Calculated properties

BiIn$_{5}$Ag$_{2}$Ni$_{2}$ (space group P3m1, trigonal), +1.5% biaxial strain in the (0001) plane; r2SCAN+rVV10; energy relative to the unstrained cell 3.152 meV/atom; mean in-plane stress, positive in tension 1.622 GPa
Ag$_{2}$MgTeSe$_{4}$ (space group Imma, orthorhombic), +1% biaxial strain in the (010) plane, other dimensions held; r²SCAN; energy relative to the unstrained cell 1.826 meV/atom; mean in-plane stress, positive in tension 1.329 GPa
α-Ga2O3 (space group R-3c), +0.75% shear strain between [0001] and [11-20]; GFN1-xTB (tight binding); energy relative to the unstrained cell 0.013 meV/atom; shear stress 0.055 GPa
GdVO$_{4}$ (gadolinium orthovanadate) (space group I4$_{1}$/amd, tetragonal), -2.4% uniaxial strain along [001], other dimensions held; MACE-MPA-0+D3(BJ) (machine-learned potential); energy relative to the unstrained cell 7.963 meV/atom; uniaxial stress, positive in tension -7.671 GPa